First-principles data

InGaZnO<sub>4</sub> in the amorphous phase, Zn atom (neighbours O at 1.90, 1.91 and 2.12 Å; H at 1.63 Å; nearest metal Ga at 3.00 Å; 1.63 Å from the defect) at an O vacancy holding two H (charge 0; as two H on metals; the missing O was bonded to 2 Ga and 1 Zn; nearest metals Ga at 1.7 Å, Ga at 1.9 Å, Zn at 2.0 Å, Zn at 3.8 Å and In at 3.9 Å) / r²SCAN (remark: not checked against measurements; a learned potential made the glass; with the core hole its sign may differ) / initial-state Zn 1s core-level binding energy shift relative to the Zn average in the defect-free film: 0.71 eV / initial-state ΔBE(Zn 1s) vs. the same atom without the defect: 0.36 eV